crystal  system  functional  remark  result
clean monoclinic ZrO2(-111) surface  O atom (bonded to O and 2 Zr of the surface) of adsorbed atomic O, adsorbate coverage of 0.75 per nm²  HSE06 ΔSCF on r2SCAN+rVV10 geometries  its lab check passed, but had no case like this; less sure, as electrons probably drifted into a level that the hole pulls down  O 1s binding energy (referenced to the vacuum level of the adsorbate-free surface, calibrated to one measured line) 537.70 eV; O 1s BE shift from the substrate signal 2.52 eV
(101)-oriented α-cristobalite SiO2 with a single-silanol surface concentration of 4.9 × 10¹⁴ cm⁻²  O atom (in C7H9MgO3; bonded to C and O; one of 2 alike) of the adsorbed product of the step O-Mg(EtCp)* + O3 → O-Mg(EtCpO3)* (earlier: Mg(EtCp)2 binds at O-H and loses EtCp as EtCpH), adsorbate coverage of 0.61 per nm²  r2SCAN ΔSCF on r2SCAN+rVV10 geometries  its lab check passed, but had no case like this; the product may have lower forms; less sure, as electrons probably drifted into a level that the hole pulls down  O 1s binding energy (referenced to the vacuum level of the adsorbate-free surface, calibrated to one measured line) 538.02 eV; O 1s BE shift from the substrate signal 0.04 eV; relaxation contribution to the O 1s chemical shift with respect to the substrate peak -0.48 eV
(0001)-oriented wurtzite-phase ZnO, surface-hydroxylated to 5.6 bridging OH groups/nm²  O atom (in C2H3O2; bonded to C, and to Zn of the surface; one of 2 alike) of the adsorbed product of the step OH* + AcOH → OAc* + H2O, adsorbate coverage of 0.92 per nm²  r2SCAN ΔSCF on r2SCAN+rVV10 geometries  the slab has an unscreened polarization field; the slab's own field lowers the top's lines by roughly 0.2 eV against the substrate's; the product may have lower forms  O 1s binding energy (referenced to the vacuum level of the adsorbate-free surface, calibrated to one measured line) 535.08 eV; O 1s BE shift from the substrate signal 1.80 eV; O 1s CLS in the initial-state approximation, relative to the substrate peak 0.55 eV
(-111)-oriented monoclinic HfO2 after surface hydroxylation (2.3 × 10¹⁴ terminal and 2.3 × 10¹⁴ bridging OH groups/cm²)  surface O atom (bonded to 3 Hf, and to Hf of the adsorbate; 1.3 Å below the adsorbate-free surface's top heavy atom) beside the adsorbed product of the step O-Hf(NMe2)3* + O → O-Hf(NMe2)2(NMeCH2)* + OH (earlier: Hf(NMe2)4 binds at O-H and loses NMe2 as HNMe2), adsorbate coverage of 0.76 per nm²  r2SCAN ΔSCF on r2SCAN+rVV10 geometries  its lab check passed, but had no case like this; the product may have lower forms  O 1s binding energy (referenced to the vacuum level of the adsorbate-free surface, calibrated to one measured line) 535.10 eV; O 1s BE shift from the substrate signal -0.11 eV; O 1s CLS in the initial-state approximation, relative to the substrate peak -0.09 eV; relaxation contribution to the O 1s chemical shift with respect to the substrate peak -0.02 eV
bare Si(111) reconstructed 2×2 with adatoms and rest atoms  O atom (bonded to C, and to Si of the surface; accepting an H bond from O) of intact adsorbed acetylacetone (enol), adsorbate coverage of 0.65 per nm²  HSE06 ΔSCF on r2SCAN+rVV10 geometries  the real surface's full reconstruction is left out; at best metastable, as a reacted form is lower  O 1s binding energy (referenced to the vacuum level of the adsorbate-free surface, calibrated to one measured line) 536.65 eV
amorphous Si3N4 surface with 4.3 NH2 and 4.3 NH groups per nm²  O atom (in a molecule with no bond to the surface; bonded to H and C; accepting an H bond from N, donating an H bond to N) of intact adsorbed EtOH, adsorbate coverage of 0.86 per nm²  HSE06 ΔSCF on r2SCAN+rVV10 geometries  its lab check passed, but had no case like this; one small patch, and a learned potential made the glass; the surface is metastable, as it has a lower form  O 1s binding energy (referenced to the vacuum level of the adsorbate-free surface, calibrated to one measured line) 536.38 eV
monoclinic HfO2(010) film with W(110) top and bottom electrodes and 5.6 × 10¹⁴ cm⁻² of extra oxygen  O atom (bonded to 2 W at 2.04 to 2.11 Å and 1 Hf at 2.05 Å; 3.6 Å from the defect's centre; 1.6 Å into the monoclinic HfO2(010) from the electrode's outer plane) at H on O's site (1.8 Å into the monoclinic HfO2(010) from the electrode's outer plane) in a stack  LAK ΔSCF on r2SCAN geometries  atoms' shifts narrowly missed their lab check; one small model of the interface; includes a wider rearrangement of the stack; the oxide's binding energies are probably too high  O 1s CEBE (zero at EF, scale calibrated to one measured line) 530.20 eV
hydroxylated anatase TiO2(001), with 4.7 terminal OH per nm²  surface O atom (bonded to Ti, and to Ti of the adsorbate; level with the adsorbate-free surface's top heavy atom) beside the adsorbed product of the step O-H* + TiF4 → O-TiF3* + HF, coverage 0.78 per nm²  HSE06 ΔSCF on r2SCAN+rVV10 geometries  its lab check passed, but had no case like this; the real surface's full reconstruction is left out; the product may have lower forms  O 1s binding energy (referenced to the vacuum level of the adsorbate-free surface, calibrated to one measured line) 535.82 eV; O 1s BE shift from the substrate signal 0.06 eV
surface-fluorinated bixbyite Y2O3(111) (3.1 F_br/nm²)  O atom (in CHO2; bonded to C, and to Y of the surface) of reacted HCOOH (split into CHO2 (on Y) and H (on O)), adsorbate coverage of 0.52 per nm²  r2SCAN ΔSCF on r2SCAN+rVV10 geometries  its lab check passed, but had no case like this; other products may be lower  O 1s binding energy (referenced to the vacuum level of the adsorbate-free surface, calibrated to one measured line) 537.04 eV; O 1s BE shift from the substrate signal 3.06 eV; O 1s CLS in the initial-state approximation, relative to the substrate peak 1.68 eV; relaxation contribution to the O 1s chemical shift with respect to the substrate peak 1.38 eV
hydroxylated bixbyite In2O3(111) surface with 3.4 bridging OH groups per nm²  surface O atom (bonded to H and 3 In; 0.9 Å below the adsorbate-free surface's top heavy atom) beside reacted HBr (split into Br (on In) and H (on O)), adsorbate coverage of 0.56 per nm²  PBEsol ΔSCF on r2SCAN+rVV10 geometries  its lab check passed, but had no case like this; other products may be lower  O 1s binding energy (referenced to the vacuum level of the adsorbate-free surface, calibrated to one measured line) 536.24 eV; O 1s BE shift from the substrate signal 2.18 eV
hydroxylated (0001) surface of α-Al2O3 with a bridging OH density of 15.3 nm⁻²  O atom (in C4H10AlO2; bonded to C and Al; one of 2 alike) of the adsorbed product of the step O-AlMe(OiPr)* + H2O2 → O-Al(OMe)(OiPr)* + H2O (earlier: AlMe2(OiPr) monomer binds at O-H and loses Me as CH4), adsorbate coverage of 0.73 per nm²  PBEsol ΔSCF on r2SCAN+rVV10 geometries  its lab check passed, but had no case like this; the product may have lower forms  O 1s binding energy (referenced to the vacuum level of the adsorbate-free surface, calibrated to one measured line) 535.13 eV; O 1s BE shift from the substrate signal 0.79 eV
bare MgO(100)  O atom (bonded to H and C, and to Mg of the surface; donating an H bond to O) of intact adsorbed iPrOH, coverage 0.71 per nm²  r2SCAN ΔSCF on r2SCAN+rVV10 geometries  -  O 1s binding energy (referenced to the vacuum level of the adsorbate-free surface, calibrated to one measured line) 537.13 eV; O 1s BE shift from the substrate signal 3.26 eV; O 1s CLS in the initial-state approximation, relative to the substrate peak 2.46 eV; relaxation contribution to the O 1s chemical shift with respect to the substrate peak 0.80 eV